Simulation summary

Ta$_2$W$_2$S$_3$Se$_5$ (space group Pm), neutral selenium interstitial (Se$_{\mathrm{i}}$), 24-atom host supercell, chemical potentials taken from the elemental phases by MACE-MPA-0 (machine-learned potential) (remark: doubtful: it includes the strain energy of another functional's geometry) => formation energy E$_f$ 2.59 eV
VPd$_{12}$Ag$_3$ (space group P4/mmm), neutral vacant palladium site (Va$_{\mathrm{Pd}}$) (site 2 of 5), 32-atom host supercell, chemical potentials taken from the elemental phases by r2SCAN => formation energy E$_f$ 1.09 eV
TaCu$_3$Zn$_2$ (space group P4/mmm), neutral zinc-on-copper antisite defect (Zn$_{\mathrm{Cu}}$) (13-fold site), 24-atom host supercell, chemical potentials taken from the elemental phases by HSE06 (remark: doubtful: it includes the strain energy of another functional's geometry) => formation energy E$_f$ -0.01 eV
TiZr2TaSe8 (space group C2/m), neutral Se vacancy (site 3 of 4), 24-atom cell, from the pure elements by rVV10 => formation energy E$_f$ 2.62 eV
CaH2ZnSiO5 (space group Cc), neutral O interstitial, 40-atom cell, from the pure elements by MACE-MPA-0 (machine-learned potential) => formation energy E$_f$ 1.25 eV
Sr$_4$Sb$_3$ (space group I-43d), neutral antimony-on-strontium antisite defect (Sb$_{\mathrm{Sr}}$), strontium-rich, 28 atoms/cell by rMS-RPBEl => formation energy E$_f$ 3.88 eV
Ga2AlBP4 (space group P3m1), neutral Ga vacancy (site 1 of 2), 32-atom cell, from the pure elements by PBEsol (remark: doubtful) => formation energy E$_f$ 3.43 eV
Ga$_3$Al$_2$N$_4$P (space group Cm), neutral vacant gallium site (Va$_{\mathrm{Ga}}$) (site 3 of 3), 30-atom host supercell, chemical potentials taken from the elemental phases by AM05 (remark: doubtful: it includes the strain energy of another functional's geometry) => formation energy E$_f$ 2.43 eV
La5AgTe8 (space group I-4), neutral Ag-on-Te antisite (site 1 of 2), 28-atom cell, from the pure elements by HSE06 (remark: doubtful: it includes the strain energy of another functional's geometry) => formation energy E$_f$ 2.86 eV
RhCo$_5$Pt$_2$ (space group I4/mmm), neutral vacant rhodium site (Va$_{\mathrm{Rh}}$), 32-atom host supercell, chemical potentials taken from the elemental phases by PBEsol => formation energy E$_f$ 1.82 eV
Pd$_7$Cu (space group Fm-3m), neutral vacant palladium site (Va$_{\mathrm{Pd}}$) (next to 2 Cu and 10 Pd), palladium-rich, 32 atoms/cell by optB88-vdW (remark: doubtful: it includes the strain energy of another functional's geometry) => formation energy E$_f$ 1.08 eV
Sc$_2$MnPt$_9$ (space group P4/mmm), neutral interstitial nitrogen (N$_{\mathrm{i}}$), 24-atom host supercell, chemical potentials taken from the elemental phases by r2SCAN (remark: doubtful: it includes the strain energy of another functional's geometry) => formation energy E$_f$ 2.59 eV
Pb5Sn3SSe7 (space group Pm), neutral Pb-on-Se antisite (site 1 of 7), 32-atom cell, from the pure elements by r2SCAN => formation energy E$_f$ 2.50 eV
Cu$_7$BiO$_{12}$ (space group Im-3), neutral bismuth-on-copper antisite defect (Bi$_{\mathrm{Cu}}$) (4-fold site), 40-atom host supercell, chemical potentials taken from the elemental phases by PBEsol => formation energy E$_f$ -0.85 eV
TaNb$_2$Mo$_5$ (space group I4/mmm), neutral interstitial hydrogen (H$_{\mathrm{i}}$), 32-atom host supercell, chemical potentials taken from the elemental phases by r²SCAN+D3(BJ)-ATM => formation energy E$_f$ -0.07 eV
ZrTaSi (space group P4/nmm), neutral Ta vacancy, 24-atom cell, from the pure elements by PET-OMat-S (machine-learned potential) => formation energy E$_f$ 1.91 eV
CoAg$_2$CuSn$_4$ (space group P2/m), neutral cobalt-on-silver antisite defect (Co$_{\mathrm{Ag}}$) (next to 2 Co and 6 Sn), 32-atom host supercell, chemical potentials taken from the elemental phases by PET-OMat-S (machine-learned potential) => formation energy E$_f$ 0.22 eV
TiNb$_2$Ge$_6$ (space group C222), neutral vacant niobium site (Va$_{\mathrm{Nb}}$), 36-atom host supercell, chemical potentials taken from the elemental phases by BLYP (remark: doubtful: it includes the strain energy of another functional's geometry) => formation energy E$_f$ 1.83 eV
Ni$_4$ZnO$_5$ (space group C2/m), neutral vacant oxygen site (Va$_{\mathrm{O}}$) (next to 4 Ni and 2 Zn), 30-atom host supercell, chemical potentials taken from the elemental phases by r²SCAN+rVV10 (remark: not the ground state; doubtful: it includes the strain energy of another functional's geometry) => formation energy E$_f$ 4.51 eV
Ti$_2$PdSi$_2$ (space group P4/mbm), neutral vacant silicon site (Va$_{\mathrm{Si}}$), 30-atom host supercell, chemical potentials taken from the elemental phases by PET-OMat-S (machine-learned potential) => formation energy E$_f$ 2.31 eV
Ca2Ir4ZnGa3 (space group P-4m2), neutral Ir vacancy (site 2 of 3), 40-atom cell, from the pure elements by PET-MAD-S 1.6 (machine-learned potential) => formation energy E$_f$ 1.03 eV
YNi$_4$Sb$_2$ (space group P4$_2$/mnm), neutral vacant antimony site (Va$_{\mathrm{Sb}}$), 28-atom host supercell, chemical potentials taken from the elemental phases by rev-vdW-DF2 (remark: doubtful: it includes the strain energy of another functional's geometry) => formation energy E$_f$ 2.02 eV
Ca$_4$La$_2$As$_3$O$_2$ (space group I4/mmm), neutral interstitial hydrogen (H$_{\mathrm{i}}$), 44-atom host supercell, chemical potentials taken from the elemental phases by optB86b-vdW (remark: doubtful: it includes the strain energy of another functional's geometry) => formation energy E$_f$ -0.74 eV
Rh$_3$In$_4$ (space group R-3m), neutral vacant rhodium site (Va$_{\mathrm{Rh}}$) (14-fold site), rhodium-rich, 28 atoms/cell by r2SCAN => formation energy E$_f$ 0.85 eV
WFeIr6 (space group P4/mmm), neutral Ir vacancy (site 1 of 2), 32-atom cell, from the pure elements by MACE-MPA-0 (machine-learned potential) => formation energy E$_f$ 2.65 eV
Na$_3$FeF$_6$ (space group P2$_1$/c), neutral interstitial hydrogen (H$_{\mathrm{i}}$), 40-atom host supercell, chemical potentials taken from the elemental phases by r2SCAN => formation energy E$_f$ 1.09 eV
BaCa$_2$Br$_6$ (space group P-31m), neutral barium-on-calcium antisite defect (Ba$_{\mathrm{Ca}}$), 27-atom host supercell, chemical potentials taken from the elemental phases by HSE06 => formation energy E$_f$ -0.23 eV
LaYRu$_2$Zn (space group Imm2), neutral yttrium-on-zinc antisite defect (Y$_{\mathrm{Zn}}$), 30-atom host supercell, chemical potentials taken from the elemental phases by HSE06 (remark: doubtful: it includes the strain energy of another functional's geometry) => formation energy E$_f$ 0.47 eV
Y$_3$PtAuAgIn$_3$ (space group P3), neutral silver-on-indium antisite defect (Ag$_{\mathrm{In}}$), 27-atom host supercell, chemical potentials taken from the elemental phases by r²SCAN+SOC (remark: doubtful: it includes the strain energy of another functional's geometry) => formation energy E$_f$ 0.72 eV
VCuZn$_6$ (space group P4/mmm), neutral zinc-on-vanadium antisite defect (Zn$_{\mathrm{V}}$), 32-atom host supercell, chemical potentials taken from the elemental phases by BEEF-vdW (remark: doubtful: it includes the strain energy of another functional's geometry) => formation energy E$_f$ 0.48 eV
Pb$_2$Sn$_2$S$_3$Te (space group P-1), neutral sulfur-on-lead antisite defect (S$_{\mathrm{Pb}}$), 32-atom host supercell, chemical potentials taken from the elemental phases by SCAN (remark: doubtful: it includes the strain energy of another functional's geometry) => formation energy E$_f$ 1.40 eV
CaPtP (space group P2$_1$3), neutral interstitial oxygen (O$_{\mathrm{i}}$), 24-atom host supercell, chemical potentials taken from the elemental phases by PBEsol => formation energy E$_f$ -2.81 eV